Computed values

When Si substituting for Sc at the Σ5 (310)[001] symmetric tilt grain boundary in L12 Al3Sc (solute coverage 1.89 atoms/nm²) is calculated with r²SCAN + Landauer transport (remark: this method missed its lab check on pure metals' clean boundaries; the solute changed the boundary's structure; may not be converged), the specific resistance added to the clean boundary's is 0.070 fΩ m², the specific resistance is 1.86 fΩ m², the mean electron reflection probability is 51.8 % and the Landauer conductance per area is 0.2784 ×10¹⁵ S/m².
When Heusler Cu2HfAl (space group #225) is calculated with DFT-HSE06 (remark: not checked against measurements), the ballistic conductance per area (across the (001) plane) is 0.584 ×10¹⁵ S/m², the ballistic conductance per area (across the (110) plane) is 0.625 ×10¹⁵ S/m², the ballistic conductance per area (across the (111) plane) is 0.666 ×10¹⁵ S/m² and the ballistic conductance per area (mean over all planes) is 0.629 ×10¹⁵ S/m².
When a Ga atom (bonded to 4 O; 3.87 Å from the defect) at interstitial H (charge -1; as H on metal; nearest metals Ga at 1.6 Å, Ga at 2.4 Å, Zn at 2.4 Å, Ga at 2.8 Å and Zn at 2.9 Å) in amorphous multicomponent oxide with In, Ga and Zn cations in a mole ratio of 1:3:2 is calculated with DFT-r2SCAN (remark: not checked against measurements; a learned potential made the glass; usually not the lowest form at this charge; includes a lasting rearrangement of the glass; without the cell's charged background, about 0.2 eV higher per unit of positive charge; with the core hole its sign may differ), the initial-state Ga 1s binding-energy shift (relative to its element's mean in the defect-free film) is -0.11 eV and the initial-state Ga 1s binding-energy shift (relative to the same atom without the defect) is -0.51 eV.
When a Zn atom (neighbours O at 1.86, 1.91, 1.98 and 2.11 Å; nearest metal Zn at 2.72 Å) in amorphous In-Ga-Zn oxide (In:Ga:Zn = 2:1:1) (defect-free, quenched sample 3) is calculated with HSE06 ΔSCF on r²SCAN geometries (remark: not checked against measurements; a learned potential made the glass), the core-level Zn 2p binding-energy shift (relative to its element's mean in the defect-free film) is 0.02 eV.
When the reaction Si-H + HF → Si-F + H2 of one molecule with one Si-H bond in amorphous SiC:H with a hydrogen content of 42 at.% (simulation cell Si40C44H60) (at one 1.51 Å bond picked as typical, with the attacked Si bonded to 1 H and 3 C, and the leaving H to 1 Si, in the product) is calculated with r²SCAN+rVV10 (remark: the glass is a bond-switching model), the distance from the attacked Si to the molecule's F is 1.66 Å.
We ran optB88-vdW//rev-vdW-DF2 on CH3CCH2(a) → CH3CCH(a) + H(a) on NiSi(111)-Ni/Si (remark: not checked against measurements) and found that its reaction energy (each species adsorbed separately) is 0.17 eV.
When a Pbcn Hf0.5Zr0.5O2 (010) slab in vacuum (6 cation layers) (Miller indices referred to a 4.9 × 5.7 × 5.2 Å cell, alternating Hf and Zr planes, 2 H2O adsorbed per 26 Å² cell on each surface) is calculated with r²SCAN+rVV10 (remark: not checked against measurements; it may have no barrier to the lower form; sensitive to the arrangement of H; only metastable), the mean cation Bader charge in cation layer 1 (counted from the face with the higher vacuum level) is 2.68 e, the mean cation Bader charge in cation layer 2 (counted from the face with the higher vacuum level) is 2.68 e, the mean cation Bader charge in cation layer 3 (counted from the face with the higher vacuum level) is 2.68 e, the mean cation Bader charge in cation layer 4 (counted from the face with the higher vacuum level) is 2.68 e, the mean cation Bader charge in cation layer 5 (counted from the face with the higher vacuum level) is 2.68 e and the mean cation Bader charge in cation layer 6 (counted from the face with the higher vacuum level) is 2.68 e.
When the etch step (*Si)2(*SiCl)Si• + IF5(g) → (*Si)2(*SiCl)SiF + IF4(g) (the dangling bond taking F from IF5) on dimer-reconstructed Si(100)-(2×1) surface with each dimer atom capped by one Cl (1.18 nm² surface cell) is calculated with r²SCAN+rVV10 (remark: this method missed its lab check on barriers; semilocal DFT tends to lower or remove radicals' barriers), the activation barrier (from the adsorbed state) is 0.09 eV and the transition-state energy (relative to the separated reactants) is -0.18 eV.